Simulation summary

underdense amorphous InGaZnO4 of density 5.24 g/cm³, In atom (bonded to 6 O; 2.62 Å from the defect) at interstitial H (charge +1; as a hydroxyl; nearest metals In at 2.6 Å, In at 2.6 Å, In at 2.9 Å, Ga at 3.1 Å and In at 3.1 Å); LAK on r2SCAN geometries (remark: such values missed their lab check, which had only other elements; a learned potential made the glass); QCC C_Q for In-115 -103 MHz
CoCp2 adsorbed on α-cristobalite SiO2(101) with 4.9 single silanols per nm², not dissociated, surface concentration 0.61E14 cm-2; ωB97M-V//r2SCAN+rVV10 (remark: the same calculation in r2SCAN+rVV10 missed its lab check); ΔE_ads (negative means binding) -0.76 eV
interstitial H atom in the vicinity of the a-HfO2/a-InGa3Zn2O8 interface, site in a-InGa3Zn2O8 at 1.4 Å from interface no. 1, bound to 1 O in the +1 state and to 1 In plus 1 Zn in the -1 state; HSE06 (remark: one site in one model; a metastable level; includes a wider rearrangement of the stack; this method missed its lab check); 0/-1 CTL referenced to the VBM of amorphous InGa3Zn2O8 1.62 eV; EC − Et (0/-1, a-InGa3Zn2O8) 1.24 eV; 0/-1 CTL referenced to the VBM of amorphous HfO2 1.10 eV; EC − Et (0/-1, a-HfO2) 4.46 eV
clean Ru(0001), reaction NiCp2 → Ni(C5H5)* + C5H5* (NiCp2 = bis(cyclopentadienyl)nickel), 10 Pa gas pressure, 1.01 nm² cell; transition-state theory on r2SCAN+rVV10 (remark: this method missed its lab check on sticking probabilities; a higher saddle may lie on the way; crowded by its periodic images; the adsorbed molecule has a nearly broken bond; with estimated vibrations); log10 of the frequency factor for reaction of the adsorbed molecule in s⁻¹ at 250 °C 12.8; log k (base 10, k in s⁻¹) for the surface reaction from the adsorbed state at 250 °C 8.5
substitutional W on the In site near the amorphous Al2O3/bixbyite In2O3(001) interface, 3.7 Å deep in bixbyite-phase In2O3, relative to interface 1; TASK (remark: one site in one model; the same calculation in HSE06 missed its lab check); ε(+3/+2) relative to the valence band maximum of bixbyite In2O3 1.91 eV
BaIr2P2 (I4/mmm), r2SCAN structure; LAK + Boltzmann transport with a constant mean free path (remark: the same calculation in r2SCAN missed its lab check); Hall carrier concentration nH at 295 K (from the magnitude of the mean RH) 8.13 ×10²² cm⁻³; 295 K Hall mobility per nm of MFP 0.510 cm² V⁻¹ s⁻¹
surface-hydroxylated m-HfO2(-111) (2.3 OH_t and 2.3 OH_br per nm²), surface O atom (bonded to Hf, and to Zr of the adsorbate; accepting an H bond from O; level with the adsorbate-free surface's top heavy atom) beside the adsorbed product of the step O-H* + Zr(NMe2)4 → O-Zr(NMe2)3* + HNMe2, at a coverage of 0.76/nm²; r2SCAN ΔSCF on r2SCAN+rVV10 geometries (remark: its lab check passed, but had no case like this; the product may have lower forms); O 1s XPS binding energy referred to the vacuum level of the surface before adsorption and calibrated to a single measured peak 534.94 eV; XPS chemical shift of O 1s from the substrate component -0.26 eV; initial-state part of BE(O 1s) − BE(substrate O 1s) -0.21 eV; ΔBE_final(O 1s) vs. substrate peak -0.05 eV
isolated system of one neutral lithium atom and one neutral molybdenum atom, lowest-energy state found, with respect to the isolated atoms; scalar-relativistic LDA (remark: not checked against measurements); interaction energy ΔE_int at 0.8 Å 64.46 eV; interaction energy ΔE_int at 0.9 Å 40.46 eV; interaction energy ΔE_int at 1 Å 25.38 eV; interaction energy ΔE_int at 1.1 Å 15.99 eV; interaction energy ΔE_int at 1.2 Å 10.26 eV; interaction energy ΔE_int at 1.3 Å 6.812 eV